Computed values

Calculations on orthorhombic CaNb$_2$O$_6$ [Pbcn] (+1.5% biaxial strain in the (001) plane, other dimensions held) with PET-MAD-S 1.6+D3(BJ) (machine-learned potential) yield a strain-induced change in total energy of 3.808 meV atom⁻¹ and an average in-plane normal stress (+ tensile, − compressive) of 3.131 GPa. Calculations on orthorhombic Ti$_3$WIrCu$_5$ [Amm2] (at 8 GPa) with DFT-r2SCAN yield a maximum distance from Cu to its first-shell neighbors of 3.058 Å and a relative change in volume ΔV/V$_0$ of -3.872 %.